DFT results

1. tetragonal ZrCo2Si2 (I4/mmm): vdW-DF2 electronic DOS in a window of about ±0.4 eV centered on the Fermi energy 0.576 states/eV per atom
2. TiNbGaC (P-6m2), Ta substituting for Nb, 1 in 8: r2SCAN+SOC (remark: doubtful: it includes the strain energy of another functional's geometry) substitutional energy 0.0 eV
3. trigonal Fe3LaBa2O9 (P-3m1), neutral lanthanum-on-barium antisite defect (La_{Ba}), 45-atom cell, from the pure elements: r2SCAN energy of formation -2.8 eV
4. SrAuZn2Sn (I4mm), Ge substituting for Sn, 20% Ge: HSE06 electronic DOS in a window of about ±0.4 eV centered on the Fermi energy 0.292 states/eV per atom
5. W2TiMoTe8 (P1), neutral W vacancy, 24-atom cell: r2SCAN electronic DOS in a window of about ±0.4 eV centered on the Fermi energy 0.636 states/eV per atom
6. La2Pt4GaAl3 (P-4m2), neutral H interstitial, 40-atom cell: HSE06 electronic DOS in a window of about ±0.4 eV centered on the Fermi energy 0.551 states/eV per atom
7. cubic Rb3OI (Pm-3m), iodine-site tellurium (Te_{I}), 1 in 7: HSE06 calculated largest energy gap near the Fermi level 1.695 eV, calculated E_LUMO − E_HOMO 0.169 eV, net spin magnetization integrated over the cell 1 μB, largest atomic spin magnetic moment 0.525 μB
8. monoclinic Ge5Si (P21/m): HSE06 calculated minimum direct energy gap 1.083 eV
9. trigonal Mo4W2Ta3 (P-3m1), neutral vacancy on the molybdenum sublattice (V_{Mo}) (next to 1 Mo, 4 Ta and 3 W), 36-atom cell, from the pure elements: r2SCAN energy of formation 4.2 eV
10. tetragonal NbTi2CN2 (I4/mmm), neutral interstitial carbon (C_{i}), 30-atom cell: HSEsol electronic DOS in a window of about ±0.4 eV centered on the Fermi energy 0.269 states/eV per atom
11. RuNi5 (Pmmn), (010) surface, 11.2 Å film: r2SCAN electronic DOS in a window of about ±0.2 eV centered on the Fermi energy 0.944 states/eV per atom, spin polarization near the Fermi level -51.85 %, largest atomic spin magnetic moment 1.526 μB
12. Cd4ZnSe2Te3 (Imm2), (010) surface, 4.4 Å film: BEEF-vdW conduction band minimum below the vacuum level 3.9 eV